{"compound": "O at the asymmetric 104° grain boundary (2 -3 5)/(-1 0 -1) in MnP-type NiSi", "system": "lowest-energy solute arrangement identified, 3.16 per nm²", "method": "r²SCAN", "remark": "not checked against measurements; the solute changed the boundary's structure; may depend on the cell's size", "segregation energy from its most stable site in bulk NiSi (negative if bound) (mean per solute atom) [eV]": -2.77}
{"compound": "clean Ir(111) surface", "system": "Cl atom (bonded to 3 Ir of the surface; one of 2 alike) of the adsorbed product of the step WCl4* → WCl3* + Cl* (earlier: WCl5 dissociates at its bond to Cl), adsorption density 0.98 nm⁻²", "method": "PBEsol ΔSCF on r²SCAN+rVV10 geometries", "remark": "not checked against measurements; the product may have lower forms", "core-level Cl 2p3/2 binding-energy shift (relative to Cl bonded to H in gaseous HCl, after adding the adsorbate-free surface's work function) [eV]": -3.00}
{"compound": "c-In2O3", "system": "Ir(In) defect, In site of S6 symmetry, charge state +1, 1 unpaired electrons, carrier scattering excluded, 1×10^20 cm^-3 defects", "method": "HSE06 (partly with r²SCAN force constants) + T-matrix and Boltzmann transport", "remark": "the same calculation in r2SCAN missed its lab check on dopants that give free carriers; the defect's scattering is probably a little low; leaves out scattering by the defect's spin or reorientation", "lattice thermal conductivity at 200 K [W/(m K)]": 20.1, "lattice thermal conductivity at 400 K [W/(m K)]": 8.92, "lattice thermal conductivity at 600 K [W/(m K)]": 6.04}
{"compound": "C on O's site near the interface of amorphous SiO2 on amorphous InGaZnO4", "system": "2.5 Å into the amorphous InGaZnO4 from interface 2", "method": "r²SCAN", "remark": "one site in one model; one charge is only metastable; the glass itself may hold the carrier; includes a wider rearrangement of the stack; an unsure charge correction; the same calculation in HSE06 missed its lab check", "transition level above valence band of amorphous InGaZnO4 (+6/+5) [eV]": 1.86}
{"compound": "gas-phase reaction Al(CH3)3 + Si(OH)3(Si(OH)3) → Al(Si(OH)3)(CH3)2 + Si(OH)3(CH3)", "system": "second reactant: a molecular model of an oxygen vacancy, which is an Si-Si bond; surface modeled: silica", "method": "transition-state theory with Eckart tunneling on ωB97M-V//ωB97X-D3(BJ)", "remark": "not checked against measurements; the pair has a much lower bound form, so the molecule may stay on the site instead; another of the model's groups binds in the highest saddle, which may lie too low", "log10 of the reaction probability per collision (100 °C, high-pressure limit)": -12.0, "log10 of the reaction probability per collision (200 °C, high-pressure limit)": -11.1, "log10 of the reaction probability per collision (300 °C, high-pressure limit)": -10.5, "log10 of the reaction probability per collision (400 °C, high-pressure limit)": -10.1}
{"compound": "H/Si0.5Ge0.5(100)-(2×1) at a coverage of one H on each dimer atom", "system": "etch step (*Si)GeF3 + HF(g) + H2O(g) → *SiH + GeF4(g) + H2O(g) (HF breaking the last Ge-Si back bond, with H2O as the proton's relay; once the site has reacted with 2 HF), Ge site with initial Ge-F bond lengths of 1.73, 1.75 and 1.75 Å and Ge-Si of 2.39 Å, cleavage of the 2.39 Å bond, 1.22 nm² surface cell", "method": "RPBE//r²SCAN+rVV10", "remark": "r2SCAN+rVV10 missed its lab check on barriers; a lower path may exist; one random arrangement of the alloy", "activation barrier (from the adsorbed state) [eV]": 2.69, "transition-state energy (relative to the separated reactants) [eV]": 2.33}
{"compound": "Nb(OH)F4 + H2O → Nb(OH)2F3 + HF (gas-phase protonolysis)", "method": "ωB97X-D3(BJ)", "reaction entropy at 298 K and 1 bar [J/(mol K)]": -5.6, "zero-point contribution to the reaction enthalpy [kJ/mol]": -3.3}
{"compound": "otherwise clean Ge(111)-2×2 with adatoms", "system": "reaction CH3* + H* → CH4(g) (recombinative desorption) at an adatom and the nearest rest atom (Ge-CH3 and Ge-H), surface cell area 1.66 nm²", "method": "HSE06-D3(BJ)//r²SCAN+rVV10", "remark": "r2SCAN+rVV10 missed its lab check on barriers", "activation barrier [eV]": 2.43, "reverse barrier (from the adsorbed products) [eV]": 2.21}
{"compound": "H2 adsorbed on Ru(10-15) precovered with 1.2 cymene per nm²", "system": "1.69 nm² cell, cymene: p-cymene", "method": "RPBE//rev-vdW-DF2", "remark": "the same calculation in rev-vdW-DF2 missed its lab check on clean surfaces; an adsorbed state may be short-lived; it may split as it lands", "adsorption energy (negative if bound) [eV]": -0.44}
{"compound": "bare anatase TiO2(101)", "system": "etch step *OH + *OH → *O + H2O(g) (H2O forming from OH and a neighbouring OH; once the site has reacted with 2 HBr), 1.16 nm² cell", "method": "r²SCAN+rVV10", "computed gap of the thin slab with its surface states (at the transition state) [eV]": 1.96, "computed gap of the thin slab with its surface states (after the step, with any gaseous product gone) [eV]": 1.86}
{"compound": "As substituting for Se in free-standing monolayer 1T-HfSe2", "method": "r²SCAN+rVV10", "remark": "depends on the cell's size; not checked against measurements", "formation energy when neutral (from solid As and solid Se) [eV]": 2.38}
{"compound": "cubic BAs", "space_group": "F-43m", "system": "Li on B's site, in the growth that favours it most, with chemical potentials relative to the elements of -1.27 eV for Li and -0.24 eV for B", "method": "r²SCAN with HSE06 band edges", "remark": "the defect may not keep this charge in a larger cell; not checked against measurements", "formation energy with Fermi level at valence band top (charge +2) [eV]": 3.87}
{"compound": "SiC", "space_group": "P63mc", "system": "V on Si's site at the Si core of the basal 90° Shockley partial, 4H polytype, Burgers vector 1/3⟨1-100⟩, line along ⟨11-20⟩, glide plane (0001), core structure: glide set, with the single-period reconstruction, one defect per 12.3 Å of line", "method": "dielectric-dependent r²SCAN hybrid on r²SCAN geometries", "remark": "the same calculation in r2SCAN missed its lab check in Si", "binding energy to the dislocation (positive if they attract, charge 0) [eV]": 1.00}
{"compound": "SiBrCl2 on Si-terminated HfSi(210) (b < c < a setting)", "method": "rev-vdW-DF2", "remark": "some starts fell apart, so it may be short-lived", "net Bader charge on the adsorbate [e]": -0.81, "work function change on adsorption (one adsorbate per 1.07 nm²) [eV]": 0.51, "highest harmonic wavenumber of the adsorbate [cm-1]": 490}
{"compound": "zincblende BN", "system": "Zn atom occupying a B lattice site, q = 0, S = 1/2, approximately C_3v symmetry", "method": "DD-PBE0 on HSE06 geometries", "net spin on all the B atoms [electrons]": -0.01, "net spin on all the N atoms [electrons]": 0.91, "net spin on all the Zn atoms [electrons]": 0.09}
{"compound": "reactant complex of the gas-phase abstraction Ir(Me-amd)(CO)2 + NH2 → Ir(CH3NC(CH3)NCH2)(CO)2 + NH3", "system": "doublet; Me-amd: N,N'-dimethylacetamidinate", "method": "ωB97X-D3(BJ)", "entropy at 298 K and 1 bar relative to the separated reactants [J/(mol K)]": -159.2, "Ir-N distance (additional bond between the two reactants) [Å]": 1.96, "Ir-N Mayer bond order (additional bond between the two reactants)": 0.99, "total Hirshfeld charge on the first reactant's atoms [e]": 0.10, "net spin population on the first reactant's atoms": 0.78}
{"compound": "gas-phase dissociative ionization e⁻ + Ru(CO)2(tBu-dad) → Ru(CO)(tBu-dad)⁺ (rearranged) + CO + 2 e⁻", "system": "tBu-dad: 1,4-di-tert-butyl-1,4-diazabutadiene", "method": "ωB97M-V//ωB97X-D3(BJ)", "remark": "not checked against measurements; far from the other functionals; a ground state's spin is unsure", "thermochemical threshold energy at 0 K [eV]": 7.55}
{"compound": "F/Rh(100) with 27.9 F atoms nm⁻² adsorbed on the originally clean surface", "system": "surface unit cell of 1.15 nm²", "method": "r²SCAN+rVV10", "remark": "a rebuilt layer, which a real surface needn't reach; its electronic state is in doubt; r2SCAN+rVV10's magnetism here may be an artefact", "mean Bader charge before the modification (surface Rh bonded to 1 F of the added atoms) [e]": 0.04, "mean Bader charge after the modification (surface Rh bonded to 1 F of the added atoms) [e]": 0.27, "mean length of the intact back bonds to Rh before the modification (surface Rh bonded to 1 F of the added atoms) [Å]": 2.671, "mean length of the intact back bonds to Rh after the modification (surface Rh bonded to 1 F of the added atoms) [Å]": 2.673}
{"compound": "aqueous oxidation of the Si-As bond of Si(OH)3-AsH2 (a cluster model of arsenic-doped silicon) by peracetic acid", "system": "3 further explicit waters, etchant at 1 mol/L, a second alternative to the lowest path found, multistep oxidation", "method": "LC-ωPBE-D3(BJ)/SMD//B3LYP-D4", "remark": "this method missed its lab check", "Gibbs energy barrier at 25 °C (largest rise from the reactants or any minimum reached first) [kJ/mol]": 104.0}
{"compound": "tetragonal SrTiO3", "space_group": "I4/mcm", "system": "Ir on Ti's site, net spin 3 μB at charge +2 and 2 μB at charge +1", "method": "HISS + one-dimensional multiphonon theory with HSE06 coupling", "remark": "depends on the cell's size; may include a distortion of the host itself; from an extrapolated curve; other routes probably dominate; such values missed their lab check badly, and real capture can be far faster", "direct multiphonon capture cross-section at 300 K (electron capture at charge +2) [cm²]": 1.1e-20}
{"compound": "hydroxylated hexagonal La2O3(0001), with 10.0 OH per nm²", "system": "Ti atom (in Cl3Ti; bonded to 3 Cl, and to 3 O of the surface) of the adsorbed product of the step O-H* + TiCl4 → O-TiCl3* + HCl, coverage 0.83 per nm²", "method": "r²SCAN ΔSCF on r²SCAN+rVV10 geometries", "remark": "not checked against measurements; one of several forms of this termination; the surface is metastable, as it has a lower form; the product may have lower forms; a little less sure, as it converged slowly; less sure for a transition metal in a compound", "core-level Ti 2p3/2 binding-energy shift (relative to Ti bonded to 4 Cl in gaseous TiCl4) [eV]": -3.81, "final-state (screening) part of the Ti 2p3/2 shift (relative to Ti bonded to 4 Cl in gaseous TiCl4) [eV]": -1.54}
{"compound": "an O dangling bond (backed by two Hf) with F in place of the O near the interface of amorphous HfO2 on monolayer WS2", "system": "1.4 Å into the amorphous HfO2 from interface 2", "method": "HSE06+D3(BJ)", "remark": "one site in one model", "net spin moment (charge state 0) [μB]": 0.00, "length of the F atom's shortest bond, to Hf (charge state 0) [Å]": 2.056, "intrinsic atomic orbital (IAO) charge of the F atom (charge state 0) [e]": -0.53}
{"compound": "gaseous AsH(OiPr)2", "system": "name: diisopropoxyarsine", "method": "ωB97M-V//ωB97X-D3(BJ)", "change in the cation's energy on relaxing from the neutral's geometry [eV]": -0.91}
{"compound": "tin vacancy in free-standing single-layer 1T-SnSe2", "method": "r²SCAN+rVV10 + spin-orbit coupling", "remark": "the same atoms are lower as another defect; such values missed their lab check", "transition level above valence band (+2/0) [eV]": 0.16, "transition level below conduction band (+2/0) [eV]": 0.92, "transition level relative to the vacuum level (+2/0) [eV]": -6.13}